We ran rev-vdW-DF2//r2SCAN+rVV10 on the reaction O-[C4H12NSi]* + MoCp2H2 → O-MoH(C5H5)2* + [C4H12NSi]H (MoCp2H2 = bis(cyclopentadienyl)dihydridomolybdenum) at a full inhibitor layer of bis(dimethylamino)dimethylsilane (bound by SiMe2(NMe2)2 + H* → SiC4H12N* + C2H7N; 2.1 per nm²) on amorphous SiO2 with 4.1 OH per nm² (1.45 nm² cell) (remark: not checked against measurements; from a constrained structure, not a true saddle; one patch of a glass that a learned potential made; the slab has a lower form) and found that its transition-state energy relative to the separated reactants is 3.17 eV and its energy barrier with respect to the adsorbed state is 3.94 eV.
We ran CCSD(T)//ωB97X-D3(BJ) on gaseous IrOI2 (name: diiodooxoiridium) (remark: not checked against measurements) and found that its vertical ionisation energy (VIE) is 8.84 eV and its AEA is 2.83 eV.
When gaseous Ga(OH2) (name: aquagallium) is calculated with binary-encounter-Bethe (BEB) theory on Hartree-Fock orbitals with an ωB97M-V threshold (remark: not checked against measurements), the σ_max (total electron-impact ionization) is 7.07 Å² and the peak position of the electron-impact ionization cross section is 55 eV.
We ran scalar-relativistic MP2 on the Ge–As pair (neutral atoms, isolated) (vs. Ecm, classical scattering on the repulsive part of V(r), lowest state found) (remark: not checked against measurements) and found that its momentum-transfer cross section at 100 eV is 3.78 Å² and its momentum-transfer cross section at 300 eV is 2.38 Å².